DFT results

HfTiSi₄ (Amm2) was studied in LDA, where its mean density of states in a window of roughly ±0.4 eV centred on E_F equals 0.283 states/eV per atom.